crystal  space group  case  functional  remark  result
zinc-blende aluminium phosphide  F-43m  O<sub>P</sub>, charge state -1, off-center O, free-carrier scattering neglected, defect concentration 1×10²⁰ cm⁻³  PBEsol (partly with r²SCAN force constants) + T-matrix and Boltzmann transport  the same calculation in r2SCAN missed its lab check on dopants that give free carriers  lattice thermal conductivity at room temperature with defect scattering from the mass difference only 76.6 W m⁻¹ K⁻¹
alpha-Al2O3  R-3c  C on O's site, charge -1, 1 unpaired electron, no free-carrier scattering, 1e20 defects/cm³, averaged over directions  HSE06 (partly with r²SCAN force constants) + T-matrix and Boltzmann transport  the same calculation in r2SCAN missed its lab check on dopants that give free carriers; leaves out scattering by the defect's spin or reorientation  lattice thermal conductivity at room temperature with defect scattering from the mass difference only 37.2 W m⁻¹ K⁻¹
c-boron nitride  -  As<sub>i</sub>, q = -1, without phonon-carrier scattering  PBEsol (partly with r²SCAN force constants) + T-matrix and Boltzmann transport  the same calculation in r2SCAN missed its lab check on dopants that give free carriers; the defect's scattering is probably a little low; from a small supercell, whose images affect the defect strongly  lattice thermal conductivity κ<sub>L</sub> (300 K, 1e17 defects/cm³) 861 W m⁻¹ K⁻¹; lattice thermal conductivity κ<sub>L</sub> (300 K, 1e18 defects/cm³) 809 W m⁻¹ K⁻¹; k<sub>L</sub> (300 K, defect conc. 1e19 cm⁻³) 591 W m⁻¹ K⁻¹; κ<sub>L</sub> at room temperature with 1 × 10²⁰ defects/cm³ 254 W m⁻¹ K⁻¹
ZnInGaO<sub>4</sub> (indium gallium zinc oxide)  R3m  Ta<sub>Ga</sub>, ordered structure, charge state +2, phonon-carrier scattering neglected, defect concentration 1×10²⁰ cm⁻³, directionally averaged  r²SCAN + T-matrix and Boltzmann transport  this method missed its lab check on dopants that give free carriers; the real, disordered material conducts heat much less well  lattice thermal conductivity at room temperature with defect scattering from the mass difference only 21.6 W m⁻¹ K⁻¹
cubic gallium(III) phosphide  -  O<sub>P</sub>, q = -1, without phonon-carrier scattering  PBEsol (partly with r²SCAN force constants) + T-matrix and Boltzmann transport  the same calculation in r2SCAN missed its lab check on dopants that give free carriers; the defect's scattering is probably a little low; from a small supercell, whose images affect the defect strongly  lattice thermal conductivity κ<sub>L</sub> (300 K, 1e17 defects/cm³) 96.6 W m⁻¹ K⁻¹; lattice thermal conductivity κ<sub>L</sub> (300 K, 1e18 defects/cm³) 93.5 W m⁻¹ K⁻¹; k<sub>L</sub> (300 K, defect conc. 1e19 cm⁻³) 75.3 W m⁻¹ K⁻¹; κ<sub>L</sub> at room temperature with 1 × 10²⁰ defects/cm³ 40.6 W m⁻¹ K⁻¹; lattice thermal conductivity κ<sub>L</sub> (300 K, 1e21 defects/cm³) 16.7 W m⁻¹ K⁻¹
3C-SiC  F-43m  Mg on Si's site, charge -2, no free-carrier scattering, 1e20 defects/cm³  PBEsol (partly with r²SCAN force constants) + T-matrix and Boltzmann transport  the same calculation in r2SCAN missed its lab check on dopants that give free carriers; may not be converged in the phonon mesh  lattice thermal conductivity at room temperature with defect scattering from the mass difference only 474 W m⁻¹ K⁻¹
β-gallia  -  orientationally averaged  PBEsol (partly with r²SCAN force constants) + Boltzmann transport (3- and 4-phonon scattering)  not checked against measurements  κ<sub>L</sub> (300 K, isotopically pure) 17.1 W m⁻¹ K⁻¹
α-gallium(III) nitride  -  W<sub>Ga</sub>, +3 charge state, 1 × 10²⁰ defects per cm³, excluding scattering by free carriers, isotropic average  PBEsol (partly with r²SCAN force constants) + T-matrix and Boltzmann transport  the same calculation in r2SCAN missed its lab check on dopants that give free carriers; the defect's scattering is probably a little low; from a small supercell, whose images affect the defect strongly  κ<sub>lat</sub> at room temperature with the defect modeled as a pure force-constant perturbation 121 W m⁻¹ K⁻¹
baddeleyite-type hafnium dioxide  -  Zr<sub>Hf</sub>, uncharged defects at 1E20/cm3, mean over crystal directions  r²SCAN + T-matrix and Boltzmann transport  this method missed its lab check; the host's anharmonic force constants fit less well than usual  κ<sub>L</sub> (300 K, boundary MFP 20 nm) 5.23 W m⁻¹ K⁻¹; κ<sub>L</sub> (300 K, boundary MFP 100 nm) 8.15 W m⁻¹ K⁻¹; κ<sub>L</sub> (300 K, boundary MFP 1000 nm) 11.3 W m⁻¹ K⁻¹
C  Fd-3m  Sb on C's site, charge +1, no free-carrier scattering  PBEsol (partly with r²SCAN force constants) + T-matrix and Boltzmann transport  the same calculation in r2SCAN missed its lab check on dopants that give free carriers; from a small supercell, whose images affect the defect strongly  lattice thermal conductivity κ<sub>L</sub> (300 K, 1e17 defects/cm³) 2280 W m⁻¹ K⁻¹; lattice thermal conductivity κ<sub>L</sub> (300 K, 1e18 defects/cm³) 2100 W m⁻¹ K⁻¹; k<sub>L</sub> (300 K, defect conc. 1e19 cm⁻³) 1420 W m⁻¹ K⁻¹; κ<sub>L</sub> at room temperature with 1 × 10²⁰ defects/cm³ 466 W m⁻¹ K⁻¹
wurtzite zinc(II) oxide  -  Cd<sub>Zn</sub>, neutral, defect concentration 1 × 10²⁰ cm⁻³  HSE06 (partly with r²SCAN force constants) + T-matrix and Boltzmann transport  the same calculation in r2SCAN missed its lab check  in-plane (⊥ c) lattice thermal conductivity at room temperature 38.1 W m⁻¹ K⁻¹; κ<sub>L</sub> ∥ c at room temperature 39.8 W m⁻¹ K⁻¹
zinc-blende aluminum arsenide  F-43m  P<sub>As</sub>, neutral, defect concentration 1 × 10²⁰ cm⁻³  HSE06 (partly with r²SCAN force constants) + T-matrix and Boltzmann transport  the same calculation in r2SCAN missed its lab check  lattice thermal conductivity at room temperature with defect scattering from the mass difference only 66.3 W m⁻¹ K⁻¹; κ<sub>lat</sub> at room temperature with the defect modeled as a pure force-constant perturbation 94.6 W m⁻¹ K⁻¹
zinc-blende GaAs  F-43m  Co on Ga's site, charge -1, 3 unpaired electrons, no free-carrier scattering, 1e20 defects/cm³  HSE06 (partly with r²SCAN force constants) + T-matrix and Boltzmann transport  the same calculation in r2SCAN missed its lab check on dopants that give free carriers; leaves out scattering by the defect's spin or reorientation; the change in the bonds probably reaches beyond the atoms calculated  lattice thermal conductivity at room temperature with defect scattering from the mass difference only 45.6 W m⁻¹ K⁻¹
MgO  Fm-3m  C on Mg's site, charge +2, C relaxed off the site, no free-carrier scattering, 1e20 defects/cm³  PBEsol (partly with r²SCAN force constants) + T-matrix and Boltzmann transport  the same calculation in r2SCAN missed its lab check on dopants that give free carriers  lattice thermal conductivity at room temperature with defect scattering from the mass difference only 51.8 W m⁻¹ K⁻¹
zinc-blende InP  F-43m  O on P's site, neutral, 1 unpaired electron  PBEsol (partly with r²SCAN force constants) + T-matrix and Boltzmann transport  the same calculation in r2SCAN missed its lab check; leaves out scattering by the defect's spin or reorientation  lattice thermal conductivity κ<sub>L</sub> (300 K, 1e17 defects/cm³) 51.1 W m⁻¹ K⁻¹; lattice thermal conductivity κ<sub>L</sub> (300 K, 1e18 defects/cm³) 50.8 W m⁻¹ K⁻¹; k<sub>L</sub> (300 K, defect conc. 1e19 cm⁻³) 48.2 W m⁻¹ K⁻¹; κ<sub>L</sub> at room temperature with 1 × 10²⁰ defects/cm³ 35.3 W m⁻¹ K⁻¹; lattice thermal conductivity κ<sub>L</sub> (300 K, 1e21 defects/cm³) 18.0 W m⁻¹ K⁻¹
w-aluminum nitride  -  Ir<sub>Al</sub>, +2 charge state, 1 × 10²⁰ defects per cm³, excluding scattering by free carriers, isotropic average  HSE06 (partly with r²SCAN force constants) + T-matrix and Boltzmann transport  the same calculation in r2SCAN missed its lab check on dopants that give free carriers; the defect's scattering is probably a little low; from a small supercell, whose images affect the defect strongly  κ<sub>lat</sub> at room temperature with the defect modeled as a pure force-constant perturbation 195 W m⁻¹ K⁻¹
diamond cubic silicon  Fd-3m  Li<sub>i</sub>, q = +1, without phonon-carrier scattering  HSE06 (partly with r²SCAN force constants) + T-matrix and Boltzmann transport  the same calculation in r2SCAN missed its lab check on dopants that give free carriers  lattice thermal conductivity κ<sub>L</sub> (300 K, 1e17 defects/cm³) 174 W m⁻¹ K⁻¹; lattice thermal conductivity κ<sub>L</sub> (300 K, 1e18 defects/cm³) 173 W m⁻¹ K⁻¹; k<sub>L</sub> (300 K, defect conc. 1e19 cm⁻³) 170 W m⁻¹ K⁻¹; κ<sub>L</sub> at room temperature with 1 × 10²⁰ defects/cm³ 147 W m⁻¹ K⁻¹; lattice thermal conductivity κ<sub>L</sub> (300 K, 1e21 defects/cm³) 95.0 W m⁻¹ K⁻¹
wurtzite BeO  P63mc  Cr on Be's site, charge -1, 5 unpaired electrons, no free-carrier scattering, 1e20 defects/cm³, averaged over directions  HSE06 (partly with r²SCAN force constants) + T-matrix and Boltzmann transport  the same calculation in r2SCAN missed its lab check on dopants that give free carriers; the defect's scattering is probably a little low; leaves out scattering by the defect's spin or reorientation  κ<sub>L</sub> (300 K, boundary MFP 20 nm) 42.7 W m⁻¹ K⁻¹; κ<sub>L</sub> (300 K, boundary MFP 100 nm) 87.0 W m⁻¹ K⁻¹; κ<sub>L</sub> (300 K, boundary MFP 1000 nm) 128 W m⁻¹ K⁻¹
bixbyite In2O3  Ia-3  vacancy on O's site, charge +2, no free-carrier scattering, 1e20 defects/cm³  PBEsol (partly with r²SCAN force constants) + T-matrix and Boltzmann transport  the same calculation in r2SCAN missed its lab check on dopants that give free carriers; the defect's scattering is probably a little low; the change in the bonds probably reaches beyond the atoms calculated; a lower structure may have been missed; this charge state may not be the stable one  κ<sub>L</sub> (300 K, boundary MFP 20 nm) 3.27 W m⁻¹ K⁻¹; κ<sub>L</sub> (300 K, boundary MFP 100 nm) 5.29 W m⁻¹ K⁻¹; κ<sub>L</sub> (300 K, boundary MFP 1000 nm) 8.80 W m⁻¹ K⁻¹